DFT results

## Pd<sub>3</sub>Cu<sub>5</sub> (space group Cmmm), neutral Cu vacancy (site 3 of 3), 32-site supercell
HSE06 results
average DOS within approximately ±0.4 eV of the Fermi level: 0.236 states/eV per atom

## Ta<sub>4</sub>AuSiC<sub>2</sub> (space group P-6m2)
HSE06 results
average DOS within approximately ±0.4 eV of the Fermi level: 0.320 states/eV per atom